We ran r2SCAN on r2SCAN+rVV10 geometries on an O atom (bonded to C and Ti) of intact adsorbed Ti(OMe)4 on a-HfO2 with OH coverage of 6.7 nm⁻² (coverage 0.84 per nm²) (remark: one small patch, and a learned potential made the glass; a bond of the surface opens) and found that its atoms-in-molecules (AIM) charge on O in the ground state is -1.12 e, its Bader charge on O in the core-hole state, including the charge of the hole is -0.68 e and its core-hole-induced increase in the adsorbate's Bader electron count (overestimates CT) is 0.26.